{"compound": "tetragonal Sm4SbSe3", "space_group": "I4/mmm, #139", "system": "(001) in-plane biaxial strain of -3%, no out-of-plane cell relaxation", "method": "HSE06 hybrid DFT", "remark": "doubtful: the cells may be in different spin or electronic states, so their differences needn't come from the stated change", "magnetization M [Bohr magnetons per atom]": 2.9}